Within MACE-MPA-0 (machine-learned potential), TaZrN2 in P-6 is found to have an elastic constant C44 of 91.17 GPa.